DFT results

Ni4Fe [I4/m], neutral iron-on-nickel antisite defect (FeNi), 30-atom cell, Fe-rich by DFT (PBE) -> formation energy E_f -0.1 eV
Ga2LiNaCs4Cl12 [R3m] by DFT-LDA -> calculated energy band gap 3.0 eV
BaSrIn4As4 [P-3m1], neutral Li interstitial, 30-atom cell by DFT (PBE) -> largest displacement of a host atom 0.257 Å
Al5GaP2As4 [Cm] by MACE-MPA-0+D3(BJ) (machine-learned potential) -> formation energy from the elements -0.5 eV atom⁻¹
MnK2S2 [Ibam], arsenic atom occupying a sulfur lattice site (AsS), 25% As by r2SCAN meta-GGA (remark: not the ground state) -> calculated largest spacing between adjacent energy levels near the Fermi level 1.058 eV, calculated energy separation between the highest filled and lowest empty states 0.000 eV
CuSnO2 [P4mm], sheet, 3 layers by DFT-LDA (remark: doubtful) -> workfunction 5.3 eV
Hg2AsI [R3m], (11-20) surface, 6.8 Å film by DFT (PBEsol) -> surface energy 0.1 J/m2
zincblende SiC by DFT (PBE) -> shear modulus (VRH average) 185.0 GPa, E_Hill 430.7 GPa, elastic stiffness constant C11 383.1 GPa, elastic stiffness constant C12 128.9 GPa, elastic stiffness constant C44 238.0 GPa, ν_VRH 0.164 [measured: shear modulus = 186 GPa (β), Young's modulus = 450 GPa (polycrystal, CVD, average of commercial grades), C11 = 390 GPa (cubic), C12 = 142 GPa (β, single crystal, 298 K), C44 = 256 GPa (cubic), Poisson's ratio = 0.19 (β)]